complex of one oxygen vacancy and 2 fluorine atoms near the a-HfO2/a-SiO2 interface, 1.2 Å from interface 1 on the amorphous HfO2 side by HSE06 (remark: one site in one model; includes a wider rearrangement of the stack; not checked against measurements) -> binding energy, positive = bound, referenced to 2 separate F interstitial atoms 4.7 Å into the amorphous HfO2, at E_F = E_C(a-HfO2) -0.94 eV